Simulation summary

interstitial F at the Σ3 (111)[1-10] symmetric tilt grain boundary in NiAl with the CsCl structure, one solute atom per 0.57 nm²; RPBE (remark: not checked against measurements); ΔE_seg for the preferred segregation site, vs an interstitial site in bulk NiAl (<0 = bound) -1.50 eV